First-principles data

We ran rev-vdW-DF2 on Sn-site In (site 2 of 2) in MgSn$_4$Te$_5$ (space group C2/m) (site fraction 1/12) (remark: doubtful: it includes the strain energy of another functional's geometry) and found that its energy of substitution is 0.09 eV.
We ran r²SCAN on Sn substituting for Ga in Mg3Ga (space group Pmmn) (1 in 8) and found that its energy of substitution is 0.12 eV.
When Ti-site Mn (site 1 of 2) in TaTi$_3$C$_4$ (space group Cmmm) (site fraction 1/12) is calculated with SevenNet-0 (machine-learned potential), the energy of substitution is 2.85 eV.
We ran r²SCAN on Mo-site Na in WC-type molybdenum mononitride (site fraction 1/27) (remark: doubtful) and found that its energy of substitution is -0.91 eV.
When Te substituting for As (site 1 of 3) in In5Al3P5As3 (space group P3m1) (1 in 9) is calculated with HSE06 (remark: doubtful: it includes the strain energy of another functional's geometry), the energy of substitution is 1.16 eV.
We ran LDA on Cd-site Zn (site 4 of 6) in Cd$_6$HgSe$_7$ (space group R3m) (site fraction 1/18) (remark: doubtful: it includes the strain energy of another functional's geometry) and found that its energy of substitution is -0.16 eV.
When Ir substituting for Co (next to 4 Al and 4 Hf) in HfCo3Al2 (space group P-3m1) (1 in 18) is calculated with PBEsol, the energy of substitution is -0.55 eV.
We ran HSE06 on Zr-site Pb in zirconium monosulfide (ZrS) (space group P4/nmm) (site fraction 1/16) and found that its energy of substitution is 3.50 eV.
When Se-site I (site 2 of 5) in ordered HfS$_{0.6}$SeTe$_{0.4}$ (space group P3m1) (site fraction 1/15) is calculated with TM (remark: doubtful: it includes the strain energy of another functional's geometry), the energy of substitution is 0.54 eV.
We ran r2SCAN+D3(BJ) on N-site C in a sheet of HfNAt (site fraction 1/8) and found that its energy of substitution is 3.80 eV.
When Pd-site Li in Rh$_7$Pd (space group Fm$\bar{3}$m) (site fraction 1/4) is calculated with PBEsol, the energy of substitution is -0.41 eV.
We ran SCAN+rVV10 on Li-site Hf in antifluorite lithium oxide (site fraction 1/32) (remark: doubtful: it includes the strain energy of another functional's geometry) and found that its energy of substitution is 6.83 eV.
We ran r2SCAN+SOC on Bi substituting for Si (next to 1 Ir, 7 Nb and 1 Si) in Nb2IrSi2 (space group C2/m) (1 in 12) and found that its energy of substitution is 3.28 eV.
We ran r2SCAN+SOC on Al substituting for Si (site 5 of 5) in Sn5Ge2Si5 (space group P3m1) (1 in 15) (remark: doubtful: it includes the strain energy of another functional's geometry) and found that its energy of substitution is -0.42 eV.
We ran PBEsol on Te-site S (site 2 of 2) in Nb$_2$Te (space group C2/m) (site fraction 1/12) and found that its energy of substitution is -1.15 eV.
When In-site Mg in InAl$_5$As$_6$ (space group C2) (site fraction 1/4) is calculated with SevenNet-0 (machine-learned potential), the energy of substitution is -0.63 eV.
When Ti-site Ag (site 2 of 3) in HfTi$_6$SiC$_4$ (space group P$\bar{6}$m2) (site fraction 1/24) is calculated with HSE06, the energy of substitution is 3.44 eV.
When Fe substituting for Ru in TaRuCoZn (space group F-43m) (1 in 8) is calculated with HSE06, the energy of substitution is 1.95 eV.
We ran optPBE-vdW on As substituting for Si in HfRh4Zn2Si (space group P4/mmm) (1 in 4) (remark: doubtful: it includes the strain energy of another functional's geometry) and found that its energy of substitution is 1.27 eV.
When Hg-site vanadium in cinnabar mercury telluride (site fraction 1/12) is calculated with WC (remark: doubtful: it includes the strain energy of another functional's geometry), the energy of substitution is 0.53 eV.
We ran SOGGA on Sr-site Ag in Sr$_2$Cu$_3$O$_5$ (space group Cmmm) (site fraction 1/8) (remark: doubtful: it includes the strain energy of another functional's geometry) and found that its energy of substitution is 6.27 eV.
When Se-site C in palladium(II) selenide (PdSe) (space group P4$_2$/m) (site fraction 1/16) is calculated with PBEsol, the energy of substitution is 3.64 eV.
We ran HSE06 on Li-site Hg in MgLi$_3$ (space group Pm$\bar{3}$m) (site fraction 1/24) (remark: doubtful) and found that its energy of substitution is -1.01 eV.
We ran rev-vdW-DF2 on Ti substituting for Hf (13-fold site) in Hf4RhZn (space group P4/mmm) (1 in 16) (remark: doubtful: it includes the strain energy of another functional's geometry) and found that its energy of substitution is 0.20 eV.
When Sb-site Cd in Sb$_2$STe$_2$ (space group R$\bar{3}$m) (site fraction 1/14) is calculated with LDA (remark: doubtful: it includes the strain energy of another functional's geometry), the energy of substitution is 0.22 eV.
We ran PET-MAD-S 1.6 (machine-learned potential) on S-site Se (site 1 of 4) in Hf$_2$ZrNbS$_8$ (space group P$\bar{3}$m1) (site fraction 1/24) (remark: doubtful: it includes the strain energy of another functional's geometry) and found that its energy of substitution is 0.48 eV.
When Be at a substitutional site in platinum (Pt) (space group I4/mmm) (site fraction 1/36) is calculated with PET-OMAD-S (machine-learned potential), the energy of substitution is -1.24 eV.
We ran rev-vdW-DF2 on Mg-site Ca in MgGa$_2$Se$_2$Te$_2$ (space group P1) (site fraction 1/5) (remark: doubtful: it includes the strain energy of another functional's geometry) and found that its energy of substitution is -0.88 eV.
When Nb-site Zr in NbMo$_4$ (space group I4/m) (site fraction 1/5) is calculated with PBEsol, the energy of substitution is 0.22 eV.
We ran HSE06 on Rh substituting for Zr (6-fold site) in hexagonal ZrO (space group P-62m) (1 in 18) and found that its energy of substitution is 5.19 eV.
When Si-site B (3-fold site) in GeSi$_2$C$_3$ (space group Cm) (site fraction 1/12) is calculated with r2SCAN+SOC, the energy of substitution is 1.15 eV.
When Pd-site Ni in Nb$_6$VPd (space group I4/mmm) (site fraction 1/4) is calculated with PBEsol, the energy of substitution is 0.45 eV.